With hybrid DFT (HSE06), we obtain for Co on Zr's site in monoclinic ZrO2 (P21/c) (charge 0, spin 5/2, about C1 symmetry, nucleus: O with 2 Zr at 2.02 to 2.03 Å and 1 Co at 2.06 Å, 2.06 Å from the atom with the most spin) a p-orbital spin population in the atom's PAW sphere of 0.107 electrons.

With DFT (r2SCAN), we obtain for an O atom (bonded to 3 In and 1 Zn at 2.01 to 2.21 Å) in amorphous InGaZnO_x (In/Ga/Zn molar ratio 3/1/1) (no defects, quench #5) (remark: such values missed their lab check; a learned potential made the glass) a ¹⁷O quadrupolar coupling constant C_Q of -1.66 MHz and an electric-field-gradient (EFG) asymmetry η of 0.50.

Calculations on interstitial N diffusion in CMo2 (No. 60) (in its equilibrium configuration N kicks out a host C atom and occupies its site) with RPBE on rescaled r2SCAN geometries (remark: not checked against measurements; the lowest interstitial has a host atom off its site, which may take a high barrier to reach; in the undisturbed crystal it would dissolve less, bind to vacancies more strongly and perhaps move faster; reaching this path from the most stable site may cost more) yield a 3D migration energy barrier Em without zero-point correction of 2.36 eV and an energy barrier to diffusion in 3D with zero-point vibrational energy from r2SCAN of 2.38 eV.

Calculations on AlSb (No. 216) (under (111)[1-10] shear, all other stress components relaxed) with DFT (r2SCAN) yield a shortest Al–Sb bond length at peak stress among bonds present in the unstrained crystal of 2.64 Å and a length of the longest original Al–Sb bond at the stress maximum of 2.75 Å.